DFT results

[DFT-HSE06] rutile titania, Va_O–Al_Ti center, charge 0, spin 1/2, about C1 symmetry, nucleus: Ti with 6 O at 1.99 to 2.08 Å, with the most spin (remark: hardly checked against measurements for such a metal; much of the isotropic part may be the PAW potential's error; the orbital term is left out, and may be large): smallest-magnitude principal value of the ⁴⁷Ti hyperfine tensor = 13.3 MHz, principal value of A(⁴⁷Ti) with the second-largest magnitude = 21.5 MHz, largest-magnitude principal value of the ⁴⁷Ti hyperfine tensor = 57.9 MHz, core-polarization contribution to the ⁴⁷Ti isotropic hyperfine coupling = 47.7 MHz